Simulation summary

With r2SCAN+rVV10, we obtain for a lone Zn atom adsorbed on H-covered Si(100)-2×1 (two H per dimer, one on each Si atom) a shortest interatomic distance to H at the equilibrium adsorption site (lowest in energy) of 2.95 Å, an adsorption height at the most stable site, measured from the clean surface's topmost atom of -0.36 Å, a Bader charge at the most stable site of 0.10 e and an absolute Hirshfeld spin moment of the adatom at its most stable site of 0.00 Bohr magnetons.